1. subsurface interstitial C under the Al-terminated NiAl(100) surface, 1.5 C atoms/nm², most stable site up to 2.15 Å deep: RPBE on rescaled rev-vdW-DF2 geometries (remark: the same calculation in rev-vdW-DF2 missed its lab check on pure metals; the clean slab may be magnetic; a host atom moved far off its site; metastable, as a structure with a displaced host atom lies lower) E_abs (C reference: CH4(g) − 2 H2(g), exothermic if < 0) 3.59 eV
2. interstitial P in the subsurface of Si-terminated tetragonal WSi2(112), 1.2 phosphorus atoms per nm², in the most stable of the sites lying up to 2.15 Å under the surface: BEEF-vdW on rescaled rev-vdW-DF2 geometries (remark: the same calculation in rev-vdW-DF2 missed its lab check on pure metals; a host atom moved far off its site; metastable, as a structure with a displaced host atom lies over 1 eV lower) E_abs = E(host + P) − E(host) − [E(PH3, gas) − 3/2 E(H2, gas)] 3.58 eV, energy relative to adsorbed P 4.61 eV
3. Cl absorbed interstitially beneath the N-terminated (10-11) surface of ε-phase TaN, Cl areal density 1.2 nm⁻², energetically preferred site between 2.15 and 4.3 Å deep: rev-vdW-DF2 (remark: this method missed its lab check on pure metals; metastable, as a structure with a displaced host atom lies lower) Cl absorption energy relative to gas-phase HCl − ½ H2 (negative = exothermic) 7.17 eV, energy relative to adsorbed Cl 9.65 eV
4. Si-terminated C49-TiSi2(021) slab with Cl in a subsurface interstitial position, axes a < c < b, 1.2 Cl atoms/nm², most stable site 2.37 to 4.73 Å deep: RPBE on rescaled rev-vdW-DF2 geometries (remark: the same calculation in rev-vdW-DF2 missed its lab check on pure metals; the real surface would probably be partly covered by its own adatoms; metastable, as a structure with a displaced host atom lies over 1 eV lower) Cl absorption energy relative to gas-phase HCl − ½ H2 (negative = exothermic) 6.79 eV, energy relative to adsorbed Cl 7.76 eV
5. subsurface fluorine occupying an interstitial position in Si-terminated PtSi(011), with b < a < c, F loading of 1.3 atoms/nm², energetically preferred site 2.37 to 4.73 Å deep: r2SCAN+rVV10 on rescaled rev-vdW-DF2 geometries (remark: the same calculation in rev-vdW-DF2 missed its lab check on pure metals) F absorption energy relative to gas-phase HF − ½ H2 (negative = exothermic) 2.04 eV, energy relative to adsorbed F 4.08 eV
6. subsurface B_i beneath Ni/Si-terminated NiSi(010), with b < a < c, B loading of 1.7 atoms/nm², energetically preferred site 2.15 to 4.3 Å deep: BEEF-vdW on rescaled rev-vdW-DF2 geometries (remark: the same calculation in rev-vdW-DF2 missed its lab check on pure metals) E_abs = E(host + B) − E(host) − [E(BH3, gas) − 3/2 E(H2, gas)] 0.77 eV, energy relative to adsorbed B 1.05 eV